Simulation summary

Sc3PdO (Cmcm), neutral Sc vacancy (15-fold site), 30-atom cell / DFT (PBEsol) / DOS within ~0.4 eV of EF 0.811 states/eV per atom